Task: estimate the PBEsol on r2SCAN geometries result for a Na(Zr) center in orthorhombic Si2Zr [Cmcm, No. 63] (remark: not checked against measurements).
Answer: Na impurity formation energy, referenced to bulk Na and bulk Zr 3.54 eV

Q: What does one-shot HSE06 on r2SCAN+rVV10 orbitals and geometries give for a free-standing (101) slab of polar orthorhombic (Pca21) HfO2 with 8 cation layers (c-axis polarization, per 36 Å² cell: 1 extra NH2⁻ on the positive side, 1 extra H⁺ on the negative side) (remark: not checked against measurements; the bare film is only metastable)?
A: The total-energy change per pair of compensating surface charges, relative to the bare film, with NH3 consumed (negative if favored) is -2.432 eV.

Q: What does DFT (r2SCAN) give for a Zn atom (bonded to 3 O and 1 H; to 4 O without the defect; 1.65 Å from the defect) at an O vacancy holding one H (charge -1; as H on metal; the missing O was bonded to 1 Ga and 3 Zn; nearest metals Ga at 1.7 Å, Zn at 1.9 Å, Zn at 2.1 Å, Zn at 2.3 Å and Ga at 3.5 Å) in amorphous oxide of Ga and Zn in the atomic ratio 1:2 (remark: such values missed their lab check; a learned potential made the glass; metals trap two of the electrons, and in HSE06 such forms are almost never as stable as charge +1)?
A: The C_Q(⁶⁷Zn) is 14.0 MHz and the asymmetry η_Q of the quadrupole coupling tensor is 0.13.

Q: What does DFT (LDA) give for monoclinic Hf0.5Zr0.5O2, space group P21/c, doped with strontium (3.12% of cation sites) and containing 1.56% compensating oxygen vacancies (on a (001) polar-phase template at +3% epitaxial strain, in its own energetically favored orientation, one Zr16Hf15SrO63 quasirandom configuration) (remark: not checked against measurements)?
A: The energy referenced to the polar Pca21 film is -96.2 meV per formula unit.

Task: estimate the PBEsol ΔSCF on r2SCAN+rVV10 geometries result for a surface Zn atom (bonded to 4 O; 1.3 Å below the adsorbate-free surface's top heavy atom; one of 2 alike) beside intact adsorbed Cl2 on hydroxylated (0001) surface of wurtzite ZnO with 5.6 bridging OH groups per nm² (areal coverage of 0.92 per square nanometer) (remark: its lab check passed, but had no case like this; the slab has an unscreened polarization field; partly dissociated, with a bond stretched by over 18%; the slab's own field lowers the top's lines by roughly 0.2 eV against the substrate's; at best metastable, as a reacted form is lower; a bond of the surface opens).
Answer: Zn 2p3/2 BE shift from the substrate signal 0.50 eV

Q: What does PBEsol on HSE06 geometries give for a Rh(Zr) center in monoclinic O2Zr (q = -2, S = 1/2, approximately C1 symmetry) (remark: this charge is never the stable one)?
A: The total net spin on oxygen atoms is 0.21 electrons, the total net spin on rhodium atoms is 0.74 electrons and the total net spin on zirconium atoms is 0.04 electrons.

Q: What does rev-vdW-DF2 give for an ordered monolayer of the carboxylic acid C5H10O2 (R-COOH → RCOO* + H*, R = butyl, H* on a surface anion) on clean rutile GeO2(110) (areal density 3.74 nm⁻², 2-molecule supercell) (remark: not checked against measurements; sensitive to the slab's thickness)?
A: The ΔE_rxn per molecule (vs uncoated surface + gas, negative if favourable) is -2.18 eV and the area-normalised energy of reaction between the uncoated substrate and the vapour (negative when exothermic) is -8.1 eV/nm².

Q: What does DD-RSH-CAM give for a Cl(i) center in cubic AlGa3P4 [P-43m, No. 215] (ordered phase of the alloy) (remark: a lower state may be missing; this method missed its lab check)?
A: The highest thermodynamically stable charge state is 1 e and the lowest value of q among the stable charge states is -1 e.